First-principles data

MACE-MPA-0 (machine-learned potential) gives HfTiV2N4 (space group R3m) (remark: without LO-TO splitting) a top optical phonon of 547 cm⁻¹.
SevenNet-0 (machine-learned potential) predicts that Zn2OS (space group I-42d) (remark: without LO-TO splitting) has a top optical phonon of 402 cm⁻¹.
DFT-PBEsol gives Mn2FeCo (space group I-4m2) (remark: doubtful; without LO-TO splitting) a top optical phonon of 272 cm⁻¹.
PET-OMat-S (machine-learned potential) gives WMo2Ru3 (space group P-6m2) (remark: without LO-TO splitting) a top optical phonon of 211 cm⁻¹.
SevenNet-l3i5 (machine-learned potential) gives Rh2ZnIn2 (space group P4/mbm) (remark: without LO-TO splitting) a top optical phonon of 203 cm⁻¹.
MACE-MPA-0 (machine-learned potential) gives Ca2V2O7 (space group C2/m) (remark: without LO-TO splitting) a top optical phonon of 907 cm⁻¹.
DFT-PBEsol predicts that HfTiGe (space group P-62m) (remark: without LO-TO splitting) has a top optical phonon of 320 cm⁻¹.
MACE-MPA-0 (machine-learned potential) gives Mn2Rh3Sb (space group P-3m1) (remark: without LO-TO splitting) a top optical phonon of 217 cm⁻¹.